Calculated properties

r2SCAN meta-GGA predicts that Sc4IrZn3 (P4/mmm, no. 123) has a real part of the dielectric constant at a wavelength of 633 nm of 0.99 and an ε″(633 nm) of 16.

r2SCAN+rVV10 shifted to the HSE06 gap gives Rb3Nd2BiSe6 (C2/m, no. 12) a refractive index at 589 nm normal to the ab plane of 2.49, an index of refraction for b-polarized light (589 nm) of 2.73 and a refractive index n along [100] at λ = 589 nm of 2.73.

HSE06 hybrid DFT predicts that CsFe2P5O16 (Pc, no. 7) has a calculated direct band gap of 4.15 eV.

r2SCAN+U predicts that BaGaCr2O8 (P-3, no. 147) (remark: metallic, and in good metals electrons carry most of the heat) has a K/G of 1.14, a longitudinal speed of sound of 4.38 km s⁻¹, a vt of 2.79 km s⁻¹, an average speed of sound of 3.06 km s⁻¹, a Debye temperature of 377 K and a theoretical minimum κL of 0.95 W m-1 K-1.

r2SCAN meta-GGA gives Ti2AuC (R-3m, no. 166) an intraband plasma frequency of 3.75 eV, an RMS Fermi velocity of 3.17 ×10⁵ m/s, a ρ·λ of 12.3 ×10⁻¹⁶ Ω m², a minimum plasma frequency of 2.72 eV, an ωp,max of 4.17 eV and a figure of merit ρλ along the optimal transport axis of 9.88 ×10⁻¹⁶ Ω m².

r2SCAN meta-GGA predicts that Ba3Ag9Au2 (Immm, no. 71) has a reflectance at a wavelength of 450 nm of 56 %, a reflectance at a wavelength of 550 nm of 61 %, a reflectance at a wavelength of 633 nm of 61 % and a reflectance at a wavelength of 650 nm of 61 %.

r2SCAN meta-GGA predicts that Ca3LaSi8 (P-4m2, no. 115) has a bulk modulus of 70 GPa.

r2SCAN+rVV10 predicts that NaLiTeSe3 (P21/m) has an electron m* (∥ b) of 0.12 m_0, an electron effective mass at 4° from the c axis of 0.36 m_0 and an electron effective mass at 4° from the normal to the bc plane of 0.65 m_0.

r2SCAN meta-GGA predicts that Nb3MoGa2C2 (P3m1, no. 156) has a ρ × λ (worst axis) of 55.4 ×10⁻¹⁶ Ω m².

r2SCAN+rVV10 predicts that SrY5Te6 (C2/m, no. 12) has a second-order elastic constant C46 of 27.1 GPa.

r2SCAN meta-GGA predicts that ZrNb3O6 (R-3, no. 148) has a VB1–VB2 splitting of 0.35 eV.

r2SCAN meta-GGA gives Sc4NiRu2 (R-3m) an ε2 at 3 eV excluding the intraband (Drude) term of 15 and an ε2 at 5 eV excluding the intraband (Drude) term of 12.